Ti5Pt3 in #229 | DFT-LDA | cell volume per atom: 14.9 Å³/atom
CaHfIr2Al in #119 | DFT-LDA | cell volume per atom: 19.1 Å³/atom
Nb2MoPt in Fm-3m | PET-OMAD-S (machine-learned potential) | cell volume per atom: 16.3 Å³/atom
SnGeSeTe in #99, at 3 GPa | SOGGA11 | cell volume per atom: 24.5 Å³/atom
Al2Te5 in #36 | rVV10 | cell volume per atom: 33.6 Å³/atom
TiCoIrSn in #119 | AM05 | cell volume per atom: 14.5 Å³/atom
CdHgS2 in #26 | optB88-vdW | cell volume per atom: 26.7 Å³/atom
YZrSb in #129 | hybrid DFT (HSE06) | cell volume per atom: 25.3 Å³/atom
Zn4InHg3Al4 in #107 | PET-OMAD-S (machine-learned potential) | cell volume per atom: 18.5 Å³/atom
AgCu2PSe4 in #121 | PET-MAD-S 1.6+D3(BJ) (machine-learned potential) | cell volume per atom: 21.3 Å³/atom
B2PAs in #115, at 12 GPa | hybrid DFT (HSE06) | cell volume per atom: 11.7 Å³/atom
copper aluminum ditelluride (CuAlTe2) in #160 | DFT (PBEsol) | cell volume per atom: 26.9 Å³/atom